| Formula | Space group | System | Method | Remark | Substitution energy [eV] |
|---|---|---|---|---|---|
| Pt2Si | P31m | iron dopant on a silicon site (9-fold site), sublattice concentration 1/9 | SCAN+rVV10 | doubtful: it includes the strain energy of another functional's geometry | 2.08 |
| Ge2SSe | P3m1 | antimony dopant on a selenium site, sublattice concentration 1/9 | rVV10 | - | 1.19 |
| Ga8Te4SeS3 | Pm | bromine dopant on a tellurium site (site 4 of 4), sublattice concentration 1/8 | rVV10 | - | -0.10 |
| Sb4Te3 | R-3m | Se substituting for Te (3-fold site), 1 in 12 | GGA-PBEsol | - | -0.13 |
| CsKNa2Te2 | C2/m | mercury dopant on a sodium site, sublattice concentration 1/8 | SevenNet-l3i5 (machine-learned potential) | - | 1.27 |
| Hf3ZrO | Pm-3m | S substituting for O, 1 in 8 | DFT-LDA | doubtful: it includes the strain energy of another functional's geometry | 3.74 |
| PtPdAl | Pnma | zinc dopant on an aluminum site, sublattice concentration 1/8 | SG4 | - | 1.20 |
| Hf3Ti2Se9Te | P3m1 | tantalum dopant on a hafnium site (site 1 of 3), sublattice concentration 1/9 | r2SCAN+D3(BJ) | - | 2.19 |
| Sc2RhPd | P4/mmm | Ni substituting for Pd, 1 in 8 | HSE | - | 1.16 |
| CsLi2BaBr5 | P4/mmm | gadolinium dopant on a barium site, sublattice concentration 1/4 | GGA-PBEsol | - | 2.20 |
| alpha-Mg2C3 | - | yttrium dopant on a magnesium site, sublattice concentration 1/16 | HSE | doubtful: it includes the strain energy of another functional's geometry | 0.11 |
| cubic perovskite BaNbO3 | Pm-3m | rhenium dopant on a niobium site, sublattice concentration 1/8 | GGA-PBEsol | - | 3.59 |
| scheelite-type ZrSiO4 | - | chromium dopant on a silicon site, sublattice concentration 1/8 | N12 | doubtful: it includes the strain energy of another functional's geometry | 3.67 |
| Cd2GeAs4 | Pnma | silver dopant on a cadmium site, sublattice concentration 1/8 | DFT-LDA | - | 0.50 |
| Pd2Al | Pnma | platinum dopant on a palladium site (site 2 of 2), sublattice concentration 1/16 | PET-OMAD-S (machine-learned potential) | - | -0.14 |
| Sr2IrCoSi2 | P-4m2 | Fe substituting for Ir, 1 in 4 | HSE | doubtful: it includes the strain energy of another functional's geometry | 2.78 |